r²SCAN + SOC predicts that Sr2Cu3O4Cl2 (I4/mmm) has a net spin magnetization of 0.06 T. r²SCAN gives Ti₃NiO (Cmcm) an imaginary part of the dielectric constant due to interband transitions at 3 eV of 16 and an imaginary part of the dielectric constant due to interband transitions at 5 eV of 8.7. r²SCAN gives FePt4Cu3 (P4/mmm) a resistivity–mean free path product along the worst axis of 14.7 ×10⁻¹⁶ Ω m² and a spin polarisation of the current of 54 %. r²SCAN+U shifted to the HSE06 gap gives CaMn(PO₄)₂ (C2/m) a refractive index n at 34° from [100] (λ = 589 nm) of 1.95, an index of refraction at 5° to the b-axis for a wavelength of 589 nm of 2.02 and a refractive index at 32° from [001] at a wavelength of 589 nm of 2.04.